Within HSE06, BaMgAsBr (space group P4/nmm, no. 129) is found to have a computed lowest direct band-gap energy E_dir of 2.000 eV, a hole effective mass (harmonic mean over directions) of 0.909 m_e, a shear modulus (VRH average) of 16.53 GPa, a Hill-averaged Young's modulus of 42.55 GPa, an elastic stiffness coefficient c11 of 60.90 GPa and an elastic stiffness coefficient c12 of 23.63 GPa.

Within PBEsol, Zr2TiAu (space group P4/mmm, no. 123) (-1.6% biaxial strain in the (100) plane) (remark: without LO-TO splitting) is found to have a maximum zone-center phonon frequency (no LO-TO splitting) of 254 1/cm.

Within r2SCAN, Mg2CdTe2Se (space group Cmc21) is found to have a hole effective mass (harmonic mean over directions) of 0.456 m_e, an ω_max(Γ) of the simulation cell of 273.5 1/cm and an excess enthalpy over a mechanical mixture of Cmc21 Mg2CdTe3 and Cmc21 Mg2CdSe3 of 17.75 meV per atom.

SnSiC (space group P-3m1, no. 164) was studied in PET-OMat-S (machine-learned potential) (remark: without LO-TO splitting), where its maximum zone-center phonon frequency (no LO-TO splitting) equals 798 1/cm.